Computed values

Crystal; Space group; Case; Theory; Remark; Result; lab value
MoTi2V2C5; R3m; neutral point defect Ti_V (site 2 of 2), 40-atom cell; r²SCAN; -; "mean outward displacement of first-shell atoms from the defect site 0.029 Å; greatest distance moved by any host atom 0.112 Å"; -
Cu8P(100) slab; I4/mmm; 11.3 Å film; GGA-PBEsol; -; vacuum work function 4.4 eV; -
Sb2S2Te; R-3m; two-dimensional (2D) nanosheet, 3 layers; rev-vdW-DF2; -; electron affinity (EA) 5.1 eV; -
GaNi4V; P-1; -; PBEsol+DMFT; -; computed band-gap energy 0.0 eV; -
Y2ScIn3Se6; C2/m; -; HSE12; -; "computed largest energy gap near the Fermi level 1.168 eV; computed energy gap between occupied and unoccupied states 1.168 eV"; -
Hf4CN(110) slab; I41md; 10.7 Å film; GGA-PBEsol; -; N(E) within ~0.2 eV of EF 0.716 states/eV per atom; -
YNi4Cu8; C2/m; neutral Ni-on-Cu antisite (14-fold site), 26-atom cell; DFT-LDA; -; N(E) within ~0.4 eV of EF 0.665 states/eV per atom; -
Ni2RuW(100) slab; I-4m2; 5.5 Å film; GGA-PBEsol; -; vacuum work function 4.8 eV; -
In2SSe2; -; point defect As_Se (site 1 of 2) in a sheet, 1 in 8; TASK; doubtful; electron affinity (EA) 4.7 eV; -
zinc tungsten oxide(010) slab; P21/c; 9.3 Å film; WC; -; electron affinity (EA) 4.5 eV; -
Ge2Si10H3; -; two-dimensional (2D) nanosheet, with F for the outermost H; DFT-LDA; -; IP 7.0 eV; -
silicon(IV) oxide; C2/m; -; HSE12s; -; "computed largest energy gap near the Fermi level 7.705 eV; computed energy gap between occupied and unoccupied states 7.705 eV"; SiO2 (α-quartz, P3121): band gap = 8.9 eV